* Pt₂NiGa (I4/mmm, tetragonal): rMGGAC theoretical band gap 0.0 eV
* Mg₂YSiGe (Cmme, orthorhombic), 2:2 superlattice: HLE17 density of states within about 0.4 eV of the Fermi level 0.440 states/eV per atom